Simulation summary

Within GGA-PBEsol, H<sub>i</sub>[0] in cubic SrF<sub>2</sub> (24-atom host supercell) is found to have a net spin magnetization integrated over the cell of 1 Bohr magnetons and a largest on-site spin moment of 0.354 Bohr magnetons.
Sb substituting for Sn in TiSnS3Se (space group P3m1) (1 in 4) was studied in LDA (remark: doubtful), where its net spin magnetization integrated over the cell equals 0.000 Bohr magnetons and its largest on-site spin moment equals 0.000 Bohr magnetons.
Within r²SCAN, v<sub>C</sub>[0] in 3R graphite (C) ((0001)-oriented, in-plane biaxial strain of -0.75%, supercell size 32 atoms) (remark: doubtful: the moment doesn't fit the electron count, so bands are partly filled on this k-mesh) is found to have a net spin magnetization integrated over the cell of 0.914 Bohr magnetons and a largest on-site spin moment of 0.172 Bohr magnetons.
V<sub>Ga</sub>[0] (site 2 of 3) in trigonal InGaP<sub>2</sub> (space group #156) (36-atom host supercell) was studied in GGA-PBE (remark: doubtful: the moment doesn't fit the electron count, so bands are partly filled on this k-mesh), where its net spin magnetization integrated over the cell equals 1.222 Bohr magnetons and its largest on-site spin moment equals 0.182 Bohr magnetons.
P<sub>O</sub> (next to 1 Fe and 3 La) in rhombohedral La<sub>3</sub>FeO<sub>6</sub> (space group #146) (1-in-18 replacement) was studied in GGA-PBEsol, where its net spin magnetization integrated over the cell equals 14 Bohr magnetons and its largest on-site spin moment equals 3.607 Bohr magnetons.
Within PBE0, v<sub>Sb</sub>[0] (next to 4 In) in trigonal In<sub>2</sub>AlSb<sub>2</sub>As (space group #156) (24-atom host supercell) (remark: doubtful) is found to have a net spin magnetization integrated over the cell of 0.500 Bohr magnetons and a largest on-site spin moment of 0.052 Bohr magnetons.
As substituting for S (site 1 of 4) in Cd2Zn3S4Se (space group R3m) (25% As) was studied in r²SCAN (remark: doubtful), where its net spin magnetization integrated over the cell equals 0.306 Bohr magnetons and its largest on-site spin moment equals 0.134 Bohr magnetons.
Mg substituting for Li (9-fold site) in Li3Sb (space group P63/mmc) (1.85% Mg) was studied in HSEsol (remark: doubtful), where its net spin magnetization integrated over the cell equals 1 Bohr magnetons.
V<sub>Mg</sub>[0] (site 2 of 4) in monoclinic Mg<sub>4</sub>ZnCdO<sub>6</sub> (space group #6) (24-atom host supercell) was studied in GGA-PBEsol, where its net spin magnetization integrated over the cell equals 2 Bohr magnetons and its largest on-site spin moment equals 0.306 Bohr magnetons.
Mg<sub>Mn</sub>[0] in monoclinic Mg<sub>3</sub>MnO<sub>4</sub> (space group #12) (32-atom host supercell) was studied in r2SCAN+rVV10, where its net spin magnetization integrated over the cell equals 5 Bohr magnetons and its largest on-site spin moment equals 4.152 Bohr magnetons.
Within GGA-PBE, a neutral Li vacancy in Li2PtH4 (space group I4/mmm) (28-atom cell) (remark: doubtful: the moment doesn't fit the electron count, so bands are partly filled on this k-mesh) is found to have a net spin magnetization integrated over the cell of 0.874 Bohr magnetons and a largest on-site spin moment of 0.141 Bohr magnetons.
Cu<sub>Zn</sub> in hexagonal Mg<sub>2</sub>ZnO<sub>3</sub> (space group #187) (1-in-6 replacement) was studied in r²SCAN, where its net spin magnetization integrated over the cell equals 1.001 Bohr magnetons and its largest on-site spin moment equals 0.637 Bohr magnetons.